A struck Ge lattice atom in ordered Si₀.₅Ge₀.₅ (space group F4̄3m) (bonded to 4 Si, 144-atom cell at 0 K, kicked about 3° off [-1-1-1], 3° from pointing at a bonded neighbour, on a line that passes 0.1 Å from the Si atom 2.4 Å ahead, one trajectory after a recoil of 11.9 eV) was studied in r2SCAN molecular dynamics, where its final number of germanium vacancies (V_Ge) equals 0.00, its final number of silicon vacancies (V_Si) equals 1, its total number of atoms left in interstitial, off-lattice or antisite positions equals 3, its number of same-species replacements equals 0.00 and its final displacement of the primary knock-on atom equals 2.1 Å.